Simulation summary

Within HISS, an O vacancy near the interface of amorphous Y2O3 on amorphous SiO2 (0.7 Å into the amorphous Y2O3 from interface 1, at a site bonded to 1 Si + 3 Y) (remark: one site in one model; a nearby site is lower; a lower state of another sort isn't counted; a lower structure may be missing; the same calculation in HSE06 missed its lab check) is found to have an effective correlation energy U for defect charge q = +1 of 0.55 eV.

interstitial H near the interface of SiO2 on GaN(1-100) (0.1 Å into the amorphous SiO2 from interface 1, bonded to 1 N at charge +1, bonded to 1 N at charge -1) was studied in r²SCAN (remark: one site in one model; the H stays a proton, with its electrons on the stack's own atoms; its depth differs with its charge; the same calculation in HSE06 missed its lab check), where its effective correlation energy U for defect charge q = 0 equals 0.09 eV.

Within HSE06, a-ZrO₂/a-Al₂O₃ interface with a nearby oxygen vacancy (4.1 Å into the amorphous Al2O3 from interface 1, at a site bonded to 3 Al) (remark: one site in one model; a nearby site is lower; a lower state of another sort isn't counted; includes a wider rearrangement of the stack; not converged with the cell's size; a lower structure may be missing; this method missed its lab check) is found to have an effective correlation energy U for defect charge q = +1 of 0.16 eV.

Within HISS, vacant N site near the junction of Si₃N₄ with the (111) surface of Si (1.2 Å into the amorphous Si3N4 from interface 1, at a site bonded to 3 Si) (remark: one site in one model; the defect moves or rebonds away from this site; the same calculation in HSE06 missed its lab check) is found to have an effective correlation energy U for defect charge q = 0 of -1.75 eV.